DFT results

* Ag3IrAu2 in P4/mmm: HSE06 (remark: doubtful: it includes the strain energy of another functional's geometry) formation energy 0.2 eV per atom